DFT results

barium platinum fluoride BaPtF₄ (space group No. 140) / r²SCAN+rVV10 / crystallographic density Dx 6.54 g/cm3 / formation energy ΔEcp relative to the most competing phases 135 meV per atom / cohesive energy per atom 4.68 eV/atom
cesium vanadium selenide Cs₃VSe₄ (space group No. 62) / DFT (r2SCAN) / crystallographic density Dx 4.12 g/cm3 / formation energy ΔEcp relative to the most competing phases -71 meV per atom / cohesive energy per atom 3.43 eV/atom